Calculated properties

film of Co2MnGe (100) on Ca3WO6 (001) by r²SCAN+rVV10 => shortest nearest-neighbour distance across the interface 1.99 angstrom, interface dipole Δ 2.01 eV